Formula	System	Functional	Mean length of the stretching bonds [Å]	Cartesian force constant between the bond's two atoms (along the bond) [eV/Å²]
SiO2(101) (α-cristobalite, 4.9 single silanols/nm²)	band of the antisymmetric C-H stretch of CH3 bonded to Si (6 modes per cell) at the reacting site before the step O-SiMe3* + MgCp2 → O-Mg(C5H5)* + Si(C5H5)Me3 (earlier: SiMe3(NMe2) binds at O-H and loses NMe2 as HNMe2), cell area 1.6 nm²	r2SCAN+rVV10	1.095	30.0